{"compound": "hydroxylated α-cristobalite SiO2(101) (single silanols, 4.9 OH/nm²)", "system": "band of the Si-O stretch of OH bonded to Si (one mode per cell) at the reacting site after the step O-H* + RuCp2 → O-Ru(C5H5)* + CpH, computational cell 1.6 nm² in area", "method": "r2SCAN+rVV10", "remark": "such values missed their lab check in r2SCAN+rVV10; the product may have lower forms", "harmonic wavenumber [cm-1]": 927, "harmonic wavenumber with D in place of H [cm-1]": 928}